Task: estimate the LAK result for Y3LuGaB3 (#8) (remark: doubtful: it includes the strain energy of another functional's geometry).
Answer: alloy formation enthalpy from the Cm parent compounds Y3LuB4 and Y3LuGa4 201.3 meV atom⁻¹